Simulation summary

Crystal  Space group  System  Functional  Result
Ba2AgScO4(101)  P4/mmm  -  DFT-r2SCAN  surface energy 0.85 J/m2
Sr7LaPt2  Cmmm  -  DFT-r2SCAN  shear modulus 10 GPa; Young's modulus 25 GPa
Cs2ZnSnS4  C2/c  (100) surface  r²SCAN+rVV10  surface energy 0.37 J/m2
Ni2GaAs  Pmn21  spin-orbit: if heavy  DFT-r2SCAN  resistivity at 300 K of a square wire 8 nm wide in r2SCAN, with any correction for spin-orbit coupling 24.3 μΩ cm